We ran HSE06@PBE on the (10-10) surface of wurtzite GaP (P63mc) (13.4 Å film) and found that its EA is 3.60 eV. As measured, GaP (cubic, F-43m) has an electron affinity of 3.8 eV.

We ran r2SCAN+D3(BJ) on a sheet of monoclinic As2Se3 (P21/c) (1 layer) and found that its EA is 3.61 eV.

We ran PBE+D3(BJ) on a (11-20)-oriented surface of S2 Se1 Zn3 (P3m1) (t$_{film}$ = 5.8 Å) and found that its EA is 3.59 eV.

We ran PBEsol on a (001)-oriented surface of Mg1 Nb1 O6 Ta1 (P-42$_{1}$m) (t$_{film}$ = 9.2 Å) and found that its EA is 5.79 eV.